DFT results

Within LAK on r²SCAN geometries, an In atom (neighbours O at 2.09, 2.16, 2.21, 2.24 and 2.25 Å; H at 1.97 Å; nearest metal In at 3.19 Å; 1.97 Å from the defect) at an O vacancy holding one H (charge 0; as H on metal; the missing O was bonded to 2 In and 1 Ga; nearest metals In at 2.0 Å, Zn at 2.2 Å, Zn at 2.6 Å, Zn at 2.7 Å and Ga at 2.9 Å) in InGaZnO4 quenched into the amorphous state at 270 K ps⁻¹ (remark: not checked against measurements; a learned potential made the glass; it may ionize in a larger cell; the isotropic part lacks core polarization) is found to have an isotropic part of the ¹¹⁵In hyperfine tensor of 42.4 MHz, a principal value of A(¹¹⁵In) with the smallest magnitude of 36.8 MHz, a principal hyperfine parameter A_ii of ¹¹⁵In (second largest in magnitude) of 37.8 MHz and a largest-magnitude eigenvalue of the In-115 hyperfine matrix of 52.5 MHz.

Within r²SCAN+rVV10, Ta(OMe)5 adsorbed on bare Cu(111) (coverage 0.67 per nm², intact) is found to have a distortion energy of the surface on adsorption of 0.17 eV, an adsorbate distortion energy of 1.20 eV, an E_int between the deformed adsorbate and surface of -2.89 eV and a nonlocal vdW term of the adsorption energy of -0.94 eV.

Within ωB97X-D3(BJ), gaseous ZnEt(OtBu) (name: (tert-butoxo)(ethyl)zinc) is found to have a centre-to-ligand Zn–C distance of 1.936 Å, an internuclear separation R(Zn–O) of 1.782 Å and a bond angle ∠(C–Zn–O) of 177 °.

The band of the symmetric Mo-O stretch of O bonded to three Mo (mixed with the motion of the slab's own bonds; 8 modes per cell) on Mo(110), with half a layer of O in threefold hollows (2×1) (1.1 nm² cell) was studied in r²SCAN+rVV10 (remark: not checked against measurements), where its per-cell infrared absorption intensity for light polarized normal to the surface equals 41 km/mol.